DFT-r2SCAN gives a zinc substitutional on cadmium in Bi2CdRa2 [C2/c] (on 1 of 6 sublattice sites) a substitution energy E_sub of 0.17 eV.
DFT-PBEsol predicts that a molybdenum substitutional on vanadium in B2V2Zr [I4/mmm] (on 1 of 10 sublattice sites) has a substitution energy E_sub of 0.15 eV.
MACE-MPA-0 (machine-learned potential) gives a cadmium substitutional on copper (6-fold site) in Cu7LaO12 [Im-3] (on 1 of 14 sublattice sites) a substitution energy E_sub of 0.05 eV.
DFT-r2SCAN gives a tungsten substitutional on tin in cubic O2Sn [Pa-3] (on 1 of 8 sublattice sites) a substitution energy E_sub of 0.35 eV.
optB88-vdW predicts that Hg substituting for Ga in Mg5GaSn [P4/mmm] (1 in 8) (remark: doubtful: it includes the strain energy of another functional's geometry) has a substitution energy E_sub of -0.16 eV.
PET-OMAD-S (machine-learned potential) predicts that a phosphorus substitutional on sulfur in STi [P-6m2] (on 1 of 27 sublattice sites) has a substitution energy E_sub of 0.77 eV.
DFT-r2SCAN gives a sulfur substitutional on phosphorus in BaP2Pd2Sr [P-3m1] (on 1 of 8 sublattice sites) a substitution energy E_sub of -1.07 eV.
DFT-PBEsol predicts that a bismuth substitutional on selenium in Ga2Se4Zn [P-42m] (on 1 of 16 sublattice sites) has a substitution energy E_sub of 2.13 eV.
DFT-PBEsol predicts that a gallium substitutional on platinum in L12 InPt3 [Pm-3m] (on 1 of 24 sublattice sites) has a substitution energy E_sub of -0.91 eV.
vdW-DF-C09 predicts that a ruthenium substitutional on copper in orthorhombic Cu2GeSe3 (on 1 of 10 sublattice sites) (remark: doubtful: it includes the strain energy of another functional's geometry) has a substitution energy E_sub of 1.66 eV.
PET-OMAD-S (machine-learned potential) gives a silicon substitutional on gallium (site 1 of 3) in Ga4Pd3PtSr2 [P-4m2] (on 1 of 16 sublattice sites) a substitution energy E_sub of -0.05 eV.
DFT-r2SCAN predicts that Co substituting for Rh in LaRhIn2 [Cmcm] (1 in 8) has a substitution energy E_sub of 1.70 eV.
optB88-vdW gives Si substituting for In in MgInGaO4 [Imma] (1 in 4) (remark: doubtful: it includes the strain energy of another functional's geometry) a substitution energy E_sub of -1.59 eV.
DFT-r2SCAN gives a selenium substitutional on arsenic (site 2 of 2) in As2In7Sb5 [P1] (on 1 of 4 sublattice sites) (remark: doubtful) a substitution energy E_sub of -0.12 eV.
PET-OMat-S (machine-learned potential) gives a gold substitutional on copper (site 2 of 2) in Ag5Cu3 [Pmm2] (on 1 of 12 sublattice sites) a substitution energy E_sub of -0.21 eV.
DFT-PBEsol predicts that an iron substitutional on nickel in Co2Ga2IrMn2Ni [P-4m2] (on 1 of 4 sublattice sites) has a substitution energy E_sub of 0.40 eV.
r2SCAN+D3(BJ) predicts that As substituting for O (site 1 of 4) in TaVO5 [Pnma] (1 in 20) has a substitution energy E_sub of 6.79 eV.
DFT (LDA) gives an antimony substitutional on selenium (site 1 of 4) in Ga2Se6Zn3 [R3] (on 1 of 18 sublattice sites) (remark: doubtful: it includes the strain energy of another functional's geometry) a substitution energy E_sub of 2.20 eV.
DFT-HSE06 gives an antimony substitutional on germanium (site 4 of 4) in Ge7Sn5 [P-4m2] (on 1 of 14 sublattice sites) (remark: doubtful: it includes the strain energy of another functional's geometry) a substitution energy E_sub of 0.56 eV.
DFT-HSE06 gives a silicon substitutional on aluminum (site 1 of 3) in Al4Au3MgSr2 [C222] (on 1 of 12 sublattice sites) a substitution energy E_sub of 0.48 eV.
SevenNet-l3i5 (machine-learned potential) predicts that a nickel substitutional on hafnium in 1T-HfTe2 [P-3m1] (on 1 of 9 sublattice sites) (remark: doubtful: it includes the strain energy of another functional's geometry) has a substitution energy E_sub of 2.47 eV.
DFT-r2SCAN predicts that a phosphorus substitutional on antimony in Ca6PdSb2 [P-62m] (on 1 of 6 sublattice sites) has a substitution energy E_sub of 0.15 eV.
PET-OMAD-S (machine-learned potential) gives a germanium substitutional on gallium (next to 3 As and 1 Te) in As3Ga5Te3 [Pmm2] (on 1 of 15 sublattice sites) a substitution energy E_sub of 1.12 eV.
DFT-HSE06 gives an arsenic substitutional on selenium (site 1 of 3) in Pb4S4Se3Sn3 [Cm] (on 1 of 9 sublattice sites) (remark: doubtful: it includes the strain energy of another functional's geometry) a substitution energy E_sub of 1.08 eV.